DFT results

* Ta2Mn3Al (P4/mmm): r2SCAN+SOC density of states within about 0.2 eV of the Fermi energy 0.459 states/eV per atom, largest local magnetic moment (spin contribution) 3.280 μB, largest absolute orbital contribution to an atom's magnetic moment 0.014 μB
* tetragonal ordered Hf0.5Ti1.5N (P4mm, #99): r2SCAN meta-GGA density of states within about 0.2 eV of the Fermi energy 0.461 states/eV per atom
* tetragonal Nb3MoRu2 (P4/mmm, #123): BEEF-vdW (remark: doubtful) density of states within about 0.2 eV of the Fermi energy 0.822 states/eV per atom
* tetragonal Zr2MnZn (P4/mmm, #123), 5 GPa: HSE06 hybrid DFT density of states within about 0.2 eV of the Fermi energy 0.602 states/eV per atom, mean carrier speed at the Fermi energy 3.757 10⁵ m/s
* orthorhombic In2Al3As3Bi2 (Imm2, #44): OFR2 density of states within about 0.2 eV of the Fermi energy 0.070 states/eV per atom
* tetragonal ordered GaTe0.5S0.5 (P4/mmm, #123), 4 GPa: DFT-LDA density of states within about 0.2 eV of the Fermi energy 0.337 states/eV per atom, mean carrier speed at the Fermi energy 9.081 10⁵ m/s
* tetragonal ordered Ta0.2Nb0.8 (I4/m, #87): HSE06 hybrid DFT density of states within about 0.2 eV of the Fermi energy 1.188 states/eV per atom
* Hg2PbBi5 (Cm), +1.6% biaxial strain in the (010) plane: DFT (PBEsol) density of states within about 0.2 eV of the Fermi energy 0.477 states/eV per atom, E_strained − E_unstrained 1.250 meV/atom, mean in-plane stress σ∥ (positive = tensile) 0.451 GPa